Simulation summary

the gas-phase dissociative electron attachment e⁻ + CH2ClBr → CH2Br + Cl⁻; ωB97M-V//ωB97X-D3(BJ) (remark: not checked against measurements); thermochemical threshold at 0 K: -0.19 eV
dissociative electron capture by gaseous GaCl2I to give GaClI + Cl⁻; ωB97M-V//ωB97X-D3(BJ) (remark: not checked against measurements); thermochemical threshold at 0 K: 0.44 eV
electron-attachment-induced fragmentation of vapor-phase TiF2Cl into TiF2⁻ and neutral Cl; ωB97M-V//ωB97X-D3(BJ) (remark: not checked against measurements); thermochemical threshold at 0 K: 3.68 eV
gas-phase reaction e + NbFCl3 → NbFCl2 + Cl⁺ + 2e; B2GP-PLYP-D3(BJ)//ωB97X-D3(BJ) (remark: not checked against measurements); thermochemical threshold at 0 K: 16.98 eV
gas-phase ion-pair formation e⁻ + Ru(EtCp)Et(CO) → Ru(EtCp)Et⁻ + CO⁺ + e⁻; r2SCAN-D4//ωB97X-D3(BJ) (remark: not checked against measurements); thermochemical threshold at 0 K: 15.90 eV
gas-phase dissociative electron attachment e⁻ + WCp(CO) → WCp⁻ + CO; ωB97M-V//ωB97X-D3(BJ) (remark: not checked against measurements; a ground state's spin is unsure); thermochemical threshold at 0 K: 1.52 eV
the gas-phase dissociative electron attachment e⁻ + WPhF5 → WPhF4⁻ + F; B2GP-PLYP-D3(BJ)//ωB97X-D3(BJ) (remark: not checked against measurements); thermochemical threshold at 0 K: 2.11 eV
gas-phase dissociative ionization e⁻ + SiCl3(NEt2) → SiCl2(NEt2) + Cl⁺ + 2 e⁻; B2GP-PLYP-D3(BJ)//ωB97X-D3(BJ) (remark: not checked against measurements); thermochemical threshold at 0 K: 17.56 eV
the gas-phase ion-pair formation e⁻ + RuO2F → RuOF⁺ + O⁻ + e⁻; r2SCAN-D4//ωB97X-D3(BJ) (remark: not checked against measurements); thermochemical threshold at 0 K: 13.08 eV
reaction MoO2(OH)(g) + e⁻ → MoO(OH)⁺(g) + O(g) + 2e⁻; PBE0-D3(BJ)//ωB97X-D3(BJ) (remark: not checked against measurements); thermochemical threshold at 0 K: 14.08 eV
gas-phase dissociative electron attachment e⁻ + AlEtCl2 → AlCl2 + C2H5⁻; CCSD(T)//ωB97X-D3(BJ) (remark: not checked against measurements); thermochemical threshold at 0 K: 3.58 eV
the gas-phase ion-pair formation e⁻ + SiCl3(dmp) → SiCl2(dmp)⁺ + Cl⁻ + e⁻, dmp: 3-dimethylaminopropyl; ωB97M-V//ωB97X-D3(BJ) (remark: not checked against measurements); thermochemical threshold at 0 K: 5.47 eV